{"compound": "CrFe5", "space_group": "C2/m", "method": "r2SCAN meta-GGA", "magnetization [T]": 1.71, "P(E_F) [%]": -20}
{"compound": "PbUF6", "space_group": "Fm-3m", "method": "r2SCAN+U", "magnetization [T]": 0.12}
{"compound": "Cd5Mn3Cl16", "space_group": "Cm", "method": "r2SCAN+U+rVV10", "magnetization [T]": 0.10}
{"compound": "MoCrCo2", "space_group": "Fm-3m", "method": "r2SCAN meta-GGA", "magnetization [T]": 1.37, "P(E_F) [%]": 66}